## a-InGaZnO4 obtained at a quenching rate of 3 K ps⁻¹, O atom (bonded to 1 In, 1 Ga and 2 Zn; 2.89 Å from the defect) at an O vacancy holding one H (charge +1; as H on metal; the missing O was bonded to 2 Ga and 1 Zn; nearest metals Ga at 1.7 Å, Zn at 1.8 Å, Ga at 2.1 Å, Zn at 3.6 Å and In at 3.6 Å)
r²SCAN results
remark: not checked against measurements; a learned potential made the glass; includes a lasting rearrangement of the glass; without the cell's charged background, about 0.2 eV higher per unit of positive charge; with the core hole its sign may differ
initial-state oxygen 1s core-electron binding energy minus its mean value in the film without defects: 0.30 eV
initial-state O 1s core-level binding energy shift relative to the same atom in the defect-free structure: -0.11 eV